compound	system	method	remark	initial-state O 1s core-level binding energy shift relative to the O average in the defect-free film [eV]
amorphous InGaZnO4 (a-InGaZnO4)	O atom (neighbours Ga at 1.85 Å (which has 4 O), Zn at 2.11 Å (4 O), Zn at 2.14 Å (4 O), In at 2.17 Å (6 O)), defect-free, quenched sample 2	r²SCAN	not checked against measurements; a learned potential made the glass	0.54